mBJ gives cubic CdIn2S4 a hole conductivity effective mass (directional harmonic mean) of 1.129 m_e. Experimentally, it has a hole mass of 0.3 m_e. RPBE predicts that B2 CoFe has a density of states N(E) averaged over approximately E_F ± 0.2 eV of 0.674 states/eV per atom, a spin polarization P close to the Fermi level of -57.60 %, a modulus of rigidity (Hill average) of 86.76 GPa, an E_VRH of 222.6 GPa, an elastic constant C11 of 242.5 GPa and an elastic constant C12 of 135.3 GPa.